Calculated properties

Task: estimate the r²SCAN+rVV10 result for ScNi (space group Pm-3m, No. 221).
Answer: average DOS within approximately ±0.2 eV of the Fermi level 0.615 states/eV per atom and mean Fermi velocity ⟨v_F⟩ 6.547 10⁵ m/s

Q: What does DFT-PBEsol give for WAlB (space group Cmcm)?
A: The average DOS within approximately ±0.2 eV of the Fermi level is 0.203 states/eV per atom, the shear modulus (VRH average) is 154.4 GPa, the isotropic Young's modulus in the Voigt–Reuss–Hill (VRH) scheme is 381.3 GPa, the Poisson's ratio ν_H in the Hill approximation is 0.235, the aggregate compressional wave velocity V_P is 6.462 km s⁻¹ and the isotropic aggregate V_S is 3.805 km s⁻¹.

Q: What does AM05 give for AuCu3-type LaPd3 (remark: doubtful)?
A: The average DOS within approximately ±0.2 eV of the Fermi level is 0.245 states/eV per atom.

Task: estimate the revPBE result for MoSiC2 (space group P-4m2, No. 115).
Answer: average DOS within approximately ±0.2 eV of the Fermi level 0.704 states/eV per atom and mean Fermi velocity ⟨v_F⟩ 3.680 10⁵ m/s

Q: What does DFT-PBE give for Hf2TiC2N (space group P-3m1, No. 164)?
A: The average DOS within approximately ±0.2 eV of the Fermi level is 0.184 states/eV per atom.

Q: What does DFT-r2SCAN give for Ti2VCN2 (space group I4mm, No. 107)?
A: The average DOS within approximately ±0.2 eV of the Fermi level is 0.448 states/eV per atom, the polarization-averaged intraband plasma energy is 5.430 eV, the Drude ħω_p (ab-plane component) is 6.268 eV, the c-axis Drude plasma frequency is 3.142 eV, the ρ_0λ averaged over transport directions is 8.358 10⁻¹⁶ Ω m² and the ab-plane ρ × λ is 6.458 10⁻¹⁶ Ω m².

Task: estimate the PBE+rVV10L result for fluorite-type cobalt disilicide ([001] axis strained by +1.5%, remaining dimensions unchanged).
Answer: average DOS within approximately ±0.2 eV of the Fermi level 0.356 states/eV per atom, mean Fermi velocity ⟨v_F⟩ 7.276 10⁵ m/s, energy difference ΔE with respect to the unstrained lattice 2.029 meV/atom and applied uniaxial stress (σ > 0 for tension) 3.454 GPa

Task: estimate the DFT-PBEsol result for CoPtNiAl3 (space group P4mm, No. 99).
Answer: average DOS within approximately ±0.2 eV of the Fermi level 0.477 states/eV per atom

Q: What does DFT (LDA) give for TiWN2 (space group P-6m2, No. 187)?
A: The average DOS within approximately ±0.2 eV of the Fermi level is 0.236 states/eV per atom and the mean Fermi velocity ⟨v_F⟩ is 2.397 10⁵ m/s.

Q: What does DFT-PBE give for Rh3Sn2S2 (space group R-3m, No. 166) (lattice fixed to that of Ni3Sn2S2)?
A: The average DOS within approximately ±0.2 eV of the Fermi level is 0.532 states/eV per atom.

Task: estimate the revTPSS result for WRuN (space group P4/nmm, No. 129) (lattice fixed to that of TaRuN).
Answer: average DOS within approximately ±0.2 eV of the Fermi level 0.794 states/eV per atom

Task: estimate the DFT-PBEsol result for BaAu2 (space group P6/mmm, No. 191).
Answer: average DOS within approximately ±0.2 eV of the Fermi level 0.320 states/eV per atom, mean Fermi velocity ⟨v_F⟩ 6.780 10⁵ m/s, polarization-averaged intraband plasma energy 4.210 eV, Drude ħω_p (ab-plane component) 4.605 eV, c-axis Drude plasma frequency 3.280 eV and ρ_0λ averaged over transport directions 22.68 10⁻¹⁶ Ω m²